Simulation summary

Formula	Space group	System	Method	Remark	Density of states within about 0.4 eV of the Fermi level [states/eV per atom]
Cr1 Ge4 V3 Zr4	C2/m	under an applied pressure of 15 GPa	WC	-	0.491
TaNbRh4Al6	I4/mmm	-	WC+SOC	-	0.375
Ge3 Ni4 Sn5	P-43m	ε_[001] = +2.4%, uniaxial	r²SCAN+SOC	doubtful	0.351
In2B5N6P	R3m	on the lattice of Ga2B5N6P	DFT-PBEsol	-	0.159